Simulation summary

| formula | space group | theory | formation energy [eV per atom] |
|---|---|---|---|
| NbOCl3·H2O | P21/c, #14 | r²SCAN | -1.61 |
| TlCsO2 | R-3m, #166 | r²SCAN | -1.03 |